| Crystal | Space group | System | Theory | Remark | Result |
|---|---|---|---|---|---|
| monoclinic HfO2 | - | In-Ta pair (In_Hf–Ta_Hf), charge -1, spin 1/2, about C1 symmetry, nucleus: O with 3 Hf at 2.12 to 2.27 Å and 1 Ta at 2.18 Å, 2.18 Å from the atom with the most spin | DD-PBE0 on HSE06 geometries | - | isotropic ¹⁷O hyperfine coupling a 0.86 MHz; axial ¹⁷O hyperfine coupling b (A∥ = a + 2b) -3.31 MHz; quadrupole coupling eQVzz/h of ¹⁷O 1.16 MHz; net spin on the atom (in its Voronoi cell) 0.035 electrons |
| (101) surface of α-cristobalite SiO2 with 4.9 Q³ silanols/nm² | - | band of the C-C stretch of CH bonded to two C and Hf (mixed with the bend of CH bonded to two C and Hf; C-C stretch of CH3 bonded to C; the highest in wavenumber of 3 such; 2 modes per cell) at the reacting site after the step O-H* + Hf(MeCp)2Me(OMe) → O-Hf(MeCp)2(OMe)* + CH4, 1.6 nm² cell | DFT-PBEsol | not checked against measurements; another conformer than in r2SCAN+rVV10; the product may have lower forms; rough, from few k-points | infrared intensity (per cell, summed over both in-plane directions) 38 km/mol |
| AlP model cluster Al(OH)2(H2O)-PH2 at the third transition state of its aluminum–phosphorus bond cleavage by HBr in aqueous medium | - | 3 further explicit waters, etchant at 1 mol/L, its parts already together, a path on which the metal first binds the new group; at this point: Al-P breaks | ωB97M-V/SMD//B3LYP-D4 | - | Al-P Wiberg bond order (bond to the leaving group) 0.25; intrinsic atomic orbital charge on the central Al 1.27 e; intrinsic atomic orbital charge on the leaving P 0.14 e |
| third intermediate in the aqueous cleavage of the Si-O bond of SiF-O at a corner of the prism Si6O9, on the edge between its two triangles, whose other corners bear H (a cluster model of SiO2) by H3PO4 | - | 3 further explicit waters, etchant at 1 mol/L, associative path; at this point: adduct | B3LYP-D4/C-PCM | - | Si-O distance (bond to the leaving group) 1.884 Å |
| tetragonal IrO2 | P42/mnm | C_i migration, at rest C takes a site of O and pushes that atom out, in the fastest direction, along [001], under 1 bar each of CH4 and H2, as if the solution stayed dilute and no compound formed | RPBE + harmonic transition-state theory on rescaled r²SCAN geometries and vibrations | not checked against measurements | log10 of the permeability in atoms/(m s) (100 °C) -60.5; log10 of the permeability in atoms/(m s) (400 °C) -21.2; log10 of the permeability in atoms/(m s) (800 °C) -2.9 |
| In-Ga-O in the amorphous phase (In:Ga at. ratio 1:1) | - | In atom (neighbours O at 2.13, 2.15, 2.16, 2.17, 2.19 and 2.31 Å; nearest metal Ga at 2.95 Å; 2.83 Å from the defect) at interstitial H (charge +1; as a hydroxyl; nearest metals Ga at 2.5 Å, In at 2.6 Å, Ga at 2.6 Å, Ga at 2.7 Å and In at 2.8 Å) | DFT-r2SCAN | not checked against measurements; a learned potential made the glass; includes a lasting rearrangement of the glass; without the cell's charged background, about 0.2 eV higher per unit of positive charge; with the core hole its sign may differ | initial-state In 1s binding-energy shift (relative to its element's mean in the defect-free film) 0.28 eV; initial-state In 1s binding-energy shift (relative to the same atom without the defect) 0.54 eV |
| In-Ga-O in the amorphous phase (In:Ga at. ratio 2:1) | - | H atom (of a hydroxyl; nearest O at 0.994 and 1.74 Å; its O has Ga at 1.92 Å (which has 4 O), Ga at 2.17 Å (5 O), In at 2.37 Å (6 O)) at interstitial H (charge +1; as a hydroxyl; nearest metals Ga at 2.2 Å, Ga at 2.5 Å, In at 2.7 Å, In at 2.8 Å and Ga at 2.8 Å) | DFT-r2SCAN | such values missed their lab check, which had only other elements; a learned potential made the glass | quadrupole coupling C_Q of ²H 0.209 MHz; field-gradient asymmetry η 0.10 |
| In-Ga-Zn oxide (amorphous, 5:1:6 metal atomic ratio) | - | O atom (neighbours Zn at 1.98 Å (which has 4 O), In at 2.03 Å (6 O), In at 2.06 Å (5 O)), defect-free, quenched sample 5 | r²SCAN ΔSCF | not checked against measurements; a learned potential made the glass | core-level O 1s binding-energy shift (relative to its element's mean in the defect-free film) -0.53 eV |
| TiC | Fm-3m | interstitial F, most stable site, F takes a site of C and pushes that atom out, F next to 6 Ti and 1 C, host C displaced off the lattice sites | DFT-r2SCAN | - | vibrational energy ħω of F in the fixed host (lowest of three modes) 36 meV; vibrational energy ħω of F in the fixed host (middle of three modes) 36 meV; vibrational energy ħω of F in the fixed host (highest of three modes) 44 meV |
| 6-layer stack of BN in Ab Bc Ab Ca Ab Bc stacking | - | sites lettered from the bottom, anions in capitals | DFT (LDA) | not checked against measurements | valence band maximum relative to the vacuum above -5.886 eV; conduction band minimum relative to the vacuum above -1.847 eV |
| the gas-phase dissociative electron attachment e⁻ + WOCl4(py) → WOCl3(py) + Cl⁻ | - | py: pyridine | r²SCAN-D4//ωB97X-D3(BJ) | not checked against measurements | thermochemical threshold energy at 0 K -0.96 eV |
| zinc blende Zn0.67Mg0.33O with La on 12.5% of the cation sites and compensating vacancies on 6.25% of the cation sites | - | stress-free, one quasi-random Zn23Mg16La6O48 cell | DFT (LDA) | not checked against measurements | lattice constant a 4.568 Å |
| outward diffusive transport of H at the mixed Al–Ru termination of RuAl(110) | - | 1.3 H atoms/nm², from its most stable site up to 2.15 Å deep to that on the surface, no tunneling | r²SCAN+rVV10 + harmonic transition-state theory on rescaled rev-vdW-DF2 geometries and vibrations | not checked against measurements; the slab may have a lower magnetic state; almost no barrier, so only a formal rate | log10 of the rate constant in s⁻¹ (200 °C) 13.0; log10 of the rate constant in s⁻¹ (300 °C) 13.1; log10 of the rate constant in s⁻¹ (400 °C) 13.1 |
| fragmentation of adsorbed Mo(OH)Cl4 into MoCl4 and OH adspecies on Si-terminated Mo5Si3(110) | - | - | harmonic transition-state theory on RPBE//rev-vdW-DF2 | a bond is so stretched that an adsorbate may be little more than its pieces | log10 of the backward rate constant in s⁻¹ (300 °C, per site at unit coverages) 6.4 |
| gas-phase reaction MoCp2 + SiH3NHSiH3 → MoH(N(SiH3)2)Cp2 | - | second reactant: a molecular model of an imide bridge; surface modeled: silicon nitride | PW6B95-D3(BJ)//ωB97X-D3(BJ) | not checked against measurements | activation enthalpy at 298 K (from separated reactants, triplet path) 115.5 kJ/mol |
| In-Ga-Zn oxide (amorphous, 1:1:2 metal atomic ratio) | - | O atom (bonded to 1 In, 1 Ga and 1 Zn; 2.78 Å from the defect) at an O vacancy with one H 2.1 Å away (charge -1; as H on metal; the missing O was bonded to 2 Ga and 1 Zn; the metals nearest to the vacant site are Ga at 1.4 Å, Ga at 1.4 Å, Zn at 2.1 Å, In at 3.1 Å and Zn at 3.1 Å) | HSE06 on r²SCAN geometries | such values missed their lab check; a learned potential made the glass; metals trap two of the electrons, and in HSE06 such forms are almost never as stable as charge +1 | quadrupole coupling C_Q of ¹⁷O 5.36 MHz |